Calculated properties

When CaGeB2O6 (R-3, no. 148) (temperature: 300) is calculated with DFT (r2SCAN), the κph ∥ c (300 K, BTE, r2SCAN) is 8.66 W/(m·K).